First-principles data

Within r2SCAN, an O atom (neighbours Ga at 1.87 Å (which has 4 O), Zn at 2.02 Å (3 O), In at 2.06 Å (4 O); 2.64 Å from the defect) at an O vacancy holding one H (charge +1; as H on metal; the missing O was bonded to 2 Ga and 1 Zn; nearest metals Ga at 1.7 Å, Zn at 1.8 Å, Ga at 2.8 Å, Zn at 3.4 Å and Ga at 3.7 Å) in low-density amorphous InGaZnO4 (5.24 g/cm³) (remark: such values missed their lab check; a learned potential made the glass; the structure isn't a minimum in HSE06; includes a lasting rearrangement of the glass) is found to have a NQCC C_Q for ¹⁷O of 6.66 MHz and an electric field gradient asymmetry parameter of 0.40.